AcOCl (actinium oxychloride) in No. 129 by r²SCAN → average net Bader charge per Ac atom 2.26 e, average net Bader charge per O atom -1.44 e, average net Bader charge per Cl atom -0.82 e
Au₁₂Mg₆Pt in No. 148 by r²SCAN → average net Bader charge per Mg atom 1.63 e, average net Bader charge per Pt atom -1.26 e, average net Bader charge per Au atom -0.71 e
Br₆Li₂NaSb in No. 146 by r2SCAN+rVV10 → average net Bader charge per Na atom 0.87 e, average net Bader charge per Li atom 0.91 e, average net Bader charge per Sb atom 1.45 e, average net Bader charge per Br atom -0.69 e
AlBr₃ClCu in No. 1 by r2SCAN+rVV10 → average net Bader charge per Cu atom 0.57 e, average net Bader charge per Al atom 2.38 e, average net Bader charge per Br atom -0.72 e, average net Bader charge per Cl atom -0.79 e